Computed values

1. Sr2Mg(BO3)2 (#12): r2SCAN meta-GGA (remark: without LO-TO splitting) highest Γ-point phonon frequency 1271 cm-1
2. K2U3O8(TeO3)2 (#2): r2SCAN meta-GGA (remark: without LO-TO splitting) highest Γ-point phonon frequency 833 cm-1
3. SnNbF6 (#12): r2SCAN meta-GGA (remark: has imaginary modes; without LO-TO splitting) highest Γ-point phonon frequency 596 cm-1
4. Hg2Mo2O7 (#2): r2SCAN meta-GGA (remark: without LO-TO splitting) highest Γ-point phonon frequency 976 cm-1
5. TlAgThCl6 (P-31c): r²SCAN+rVV10 (remark: has imaginary modes; without LO-TO splitting) highest Γ-point phonon frequency 293 cm-1
6. orthorhombic Zr3N4: r2SCAN meta-GGA (remark: without LO-TO splitting) highest Γ-point phonon frequency 779 cm-1
7. NbF5 (#26): r²SCAN+rVV10 (remark: without LO-TO splitting) highest Γ-point phonon frequency 761 cm-1
8. γ-AlH3: r2SCAN meta-GGA (remark: without LO-TO splitting) highest Γ-point phonon frequency 2102 cm-1